Computed values

With LAK on r²SCAN geometries, we obtain for an In atom (neighbours O at 2.05, 2.14, 2.14, 2.15, 2.44 and 2.54 Å; nearest metal Ga at 2.94 Å; 4.66 Å from the defect) at an O vacancy (charge +1; the missing O was bonded to 3 Ga; nearest metals Ga at 1.8 Å, Ga at 2.2 Å, Ga at 2.2 Å, Ga at 2.7 Å and Ga at 3.4 Å) in amorphous indium gallium oxide with an atomic In:Ga ratio of 1:5 (remark: a learned potential made the glass; this form is never the stable one in HSE06) a s-like net spin within the atom's PAW radius of 0.004 electrons, a p-orbital spin population in the atom's PAW sphere of 0.003 electrons and a net spin of d character in the atom's projector augmented-wave sphere of 0.002 electrons.
With PBE0-D3(BJ), we obtain for the gas-phase reaction Ni(PF3)2 → Ni(PF3) + PF3 a Ni-L bond length in the reactant (L = leaving ligand, bound through P) of 2.036 angstrom, a total Wiberg-Mayer bond order to the dissociating ligand of 0.75, a relaxed force constant of the breaking bond of 209 N/m, a total Bader charge of the departing ligand in the reactant complex of -0.03 e and a vertical electronic dissociation energy (unrelaxed fragments) of 180 kJ mol⁻¹.
Calculations on the gas-phase dissociative electron attachment e⁻ + Hf(NMe2)3(OMe) → Hf(NMe2)2(OMe) + NMe2⁻ with B2GP-PLYP-D3(BJ)//ωB97X-D3(BJ) (remark: not checked against measurements) yield a minimum energy thermochemically required for the reaction at 0 K of 3.69 eV.
With DFT (PBEsol), we obtain for the coincidence interface of NiAl(110) with bcc Ta(110) (coincidence lattice with 2:3 surface cells, θ = 0°, ε(Ta) = 0.1%, 0.1%) (remark: the same calculation in r2SCAN missed its lab check; an idealized interface) a work of adhesion of 3.88 J m⁻² and a W_sep for adhesive failure, both faces keeping their interfacial atoms of 3.88 J m⁻².